First-principles data

Mn3Co (I4/mmm) by DFT-r2SCAN => shear elastic modulus 75.6 GPa, Young's modulus E 183 GPa, Poisson coefficient 0.21, crystallographic density Dx 7.16 g/cm3, modulus of hydrostatic compression 105 GPa, elastic anisotropy (universal index) 1.3
Ni5GeSe2 (I4/mmm) by r2SCAN+rVV10 => d ln M/d ln V 2.31, modulus of hydrostatic compression 55.2 GPa
BaCrTe3 (Pbcm) by r2SCAN+rVV10 => Cr-projected spin moment magnitude from a calculation with spin-orbit coupling 3.41 μB, spin contribution to the total magnetic moment with SOC 3.26 μB per formula unit
ZrZnGe (P4/nmm) by DFT-r2SCAN => ε1 at 633 nm 9.4, imaginary part of the dielectric function at 633 nm 18